First-principles data

Compound; Symmetry; Case; Functional; Remark; Result
Ge-doped Si (Fd-3m, 2.3×10²⁰ cm⁻³, 0.463 at.% substitutional Ge); -; non-SOC calculation, ordered array of neutral impurities, host at its undoped r2SCAN lattice constants; r²SCAN; "the same calculation in HSE06 missed its lab check; the relaxation didn't fully converge"; theoretical Δ(EC − EV) on doping for the host-like band edges -0.001 eV
dissociative (e,2e) reaction of gas-phase H2NCH2CH2NH2 leading to neutral NH2CH2CH2NH and the H⁺ ion; -; parent molecule: ethylenediamine; CCSD(T)//ωB97X-D3(BJ); -; thermochemical threshold Eth(0 K) 17.81 eV
Cu2O(100) with 5.6 bridging OH per 100 Å² (model for the native oxide on copper); -; bis(cyclopentadienyl)dimethylhafnium adsorbed, 1.43 nm² supercell; r²SCAN+rVV10; not checked against measurements; molecular adsorption energy, E(surface + molecule) − E(surface) − E(molecule) -0.97 eV
gas-phase reaction GeMe3Et → GeMe3 + Et; -; -; a collision-limit estimate on r²SCAN-D4//PBE0-D3(BJ); not checked against measurements; "upper-limit estimate of log10(k∞ / s⁻¹) at T = 200 °C -12.5; upper-limit estimate of log10(k∞ / s⁻¹) at T = 300 °C -6.9; upper-limit estimate of log10(k∞ / s⁻¹) at T = 400 °C -3.0"
the aqueous reaction NH3 + Si(OH)3(OSiF(OH)2) → SiF(OH)2(NH2) + Si(OH)4; -; undissociated molecules at 1 mol/L in pure water, no explicit solvent; r²SCAN-D4/SMD//B3LYP-D4; checked against only a few measurements; Gibbs free energy of reaction at 25 °C 44.9 kJ mol⁻¹
F-substituted β-Si3N4(0001) (rearranged, initially clean, 4.0 N replaced per nm², 3 F per replaced N); -; reaction N(surface) + 3 HF(g) → 3 F(surface) + NH3(g), 1.50 nm² surface cell; RPBE//r²SCAN+rVV10; "not checked against measurements; a rebuilt layer, which a real surface needn't reach; its edge-sharing tetrahedra may be unusually reactive"; "ΔEr averaged over coverage from 0 to this value -5.40 eV; coverage-averaged reaction energy, 2.7 nm⁻² → this coverage -3.36 eV"
Ru(10-10) with one Ru atom 4.6 Å below the surface replaced by Ti; -; -; RPBE on rescaled rev-vdW-DF2 geometries; the same calculation in rev-vdW-DF2 missed its lab check on pure metals; substitution energy E_sub (Ti on the Ru site, elemental solid reference states) -1.04 eV
polar orthorhombic (Pca21) ZrO2 with Ti on 6.25% of the cation sites; -; (001) film at +2% biaxial strain, one quasi-random Zr30Ti2O64 cell, single domain, axis 1 the long one and 3 along the polarization as counted from fluorite; LDA; not checked against measurements; out-of-plane d33,f of a substrate-clamped film -7.70 pm/V
bare amorphous InGaZnO4; -; "surface O atom (bonded to 2 Ga, and to Al of the adsorbate; 0.4 Å below the adsorbate-free surface's top heavy atom) beside intact adsorbed AlMe2Cl, coverage 0.86 per nm²"; HSE06 ΔSCF on r²SCAN+rVV10 geometries; "its lab check passed, but had no case like this; one small patch, and a learned potential made the glass; at best metastable, as a reacted form is lower"; "O 1s binding energy (referenced to the vacuum level of the adsorbate-free surface, calibrated to one measured line) 537.37 eV; binding energy offset of the oxygen 1s photoemission peak from the substrate's own peak 1.32 eV"
gaseous tetraethoxotitanium (Ti(OEt)4); -; "O atom (bonded to C and Ti; one of 4 alike), isolated molecule"; HSE06 ΔSCF on r²SCAN+rVV10 geometries; -; "O 1s core-electron binding energy (CEBE) relative to vacuum after calibration to a single measured line 536.60 eV; O 1s BE shift from O with 2 bonded H neighbors in H2O vapor -3.30 eV"
dried amorphous SiO2, with strained, exposed Si and 1.4 free OH per nm²; -; "MoO2Cl2 adsorbed on a full inhibitor layer of (dimethylamino)trimethylsilane (bound by SiMe3(NMe2) → SiC3H9* + C2H6N*; 0.7 per nm²), 1.45 nm² cell, gas at 10 Pa"; transition-state theory on optB88-vdW//r²SCAN+rVV10; "not checked against measurements; one patch of a glass that a learned potential made; the slab has a lower form; with estimated vibrations"; log10 θeq of the intact molecule at 400 °C, neglecting reactions -5.9
bixbyite In2O3; Ia-3; S on O's site, neutral; GGA-PBEsol; -; "on-site IFC of S (softest axis) 8.2 eV/Å²; on-site force constant of S along the intermediate principal axis 10.4 eV/Å²; on-site force constant of S along the stiffest direction 21.7 eV/Å²"